| Formula | System | Functional | Remark | rms width of the whole ESR spectrum from In, Ga and H hyperfine splittings (mean of 34 sites) [mT] | σ of the entire EPR pattern (In, Ga and H hfs), min of 34 sites [mT] | Highest root-mean-square width of the overall ESR hyperfine envelope from In, Ga and H nuclei among 34 sites [mT] | 1σ scatter over 34 sites in the square root of the second central moment of the full ESR spectrum from In, Ga and H hyperfine splittings [mT] |
|---|---|---|---|---|---|---|---|
| low-density a-InGaZnO₄ (ρ = 5.24 g/cm³) | O vacancy (charge +1) | HSE06 on r2SCAN geometries | not checked against measurements; a learned potential made the glass; such forms are almost never the stable ones; some sites may ionize in a larger cell; some sites aren't minima in HSE06 | 195.1 | 42.2 | 609.4 | 174.8 |